DFT results

Ca4SiTe2 (I-42d) by r2SCAN → formation energy per atom -1.3 eV/atom
orthorhombic Li3Ba3Lu2BiO9 (No. 20) by r2SCAN → formation energy per atom -2.7 eV/atom
monoclinic NiPd2Te4 (No. 12) by r2SCAN → formation energy per atom -0.3 eV/atom
SrO2 (I4/mmm) by r2SCAN+rVV10 → formation energy per atom -2.2 eV/atom; vs expt.: formation enthalpy = -641.42 kJ/mol (298 K)
rhombohedral LiInS2 (No. 166) by r2SCAN+rVV10 → formation energy per atom -1.1 eV/atom
trigonal TiWCS2 (No. 156) by r2SCAN+rVV10 → formation energy per atom -1.0 eV/atom
monoclinic PbS (No. 12) by r2SCAN+rVV10 → formation energy per atom -0.6 eV/atom; vs expt.: PbS (Fm-3m): formation enthalpy = -100.4 kJ/mol (298 K)
TiWCrCo3SnGe2 (Pmn21) by r2SCAN → formation energy per atom -0.1 eV/atom
rhombohedral ScAsO3 (No. 148) by r2SCAN → formation energy per atom -2.5 eV/atom
orthorhombic WRh (No. 51) by r2SCAN → formation energy per atom -0.1 eV/atom
monoclinic LiGeSe2 (No. 12) by r2SCAN → formation energy per atom -0.7 eV/atom
rhombohedral KPbBiTeO6 (No. 146) by r2SCAN → formation energy per atom -1.3 eV/atom
orthorhombic Ba2CdHfO5 (No. 62) by r2SCAN → formation energy per atom -2.9 eV/atom
orthorhombic CuPdSi2O6 (No. 53) by r2SCAN+U+rVV10 → formation energy per atom -2.0 eV/atom
hexagonal La(CO3)F (No. 190) by r2SCAN → formation energy per atom -3.0 eV/atom
orthorhombic BaLuGaSe4 (No. 62) by r2SCAN+rVV10 → formation energy per atom -1.7 eV/atom
tetragonal Li4Ru6Ga2Al5 (No. 139) by r2SCAN → formation energy per atom -0.5 eV/atom
orthorhombic Ag2Co2Te5Se (No. 59) by r2SCAN → formation energy per atom -0.1 eV/atom
cubic MgIr2O4 (No. 227) by r2SCAN → formation energy per atom -1.2 eV/atom
orthorhombic BaCu4Se3 (No. 63) by r2SCAN → formation energy per atom -0.7 eV/atom
orthorhombic Bi2PtO4 (No. 64) by r2SCAN+D4 → formation energy per atom -0.8 eV/atom
orthorhombic RhCdIn (No. 70) by r2SCAN → formation energy per atom -0.3 eV/atom
La2Se3 (R-3c) by HSE06 → formation energy per atom -2.2 eV/atom; vs expt.: La2Se3 (I-43d): formation enthalpy = -933.5 kJ/mol
orthorhombic NaCuSnTe2 (No. 62) by r2SCAN → formation energy per atom -0.4 eV/atom